Calculated properties

1. La2MgNi16 (R3m): DFT (r2SCAN) elastic constant C11 250 GPa, elastic constant C12 108 GPa, elastic constant C13 89.7 GPa, elastic constant C33 273 GPa, elastic constant C44 58.7 GPa, elastic constant C14 -4.1 GPa
2. Na2PtH4 (I4/mmm): r²SCAN shifted to the HSE06 gap ordinary-ray index of refraction at a wavelength of 589 nm 1.96, n (E ∥ c, λ = 589 nm) 2.01
3. AlZn6Ti (Cmmm): DFT (r2SCAN) wavelength of the dip in R(λ) 460 nm, dip reflectance 60 %
4. C14H15Cl2N3Zn (P-1): r²SCAN+rVV10 electron effective mass m* 7.30 m_e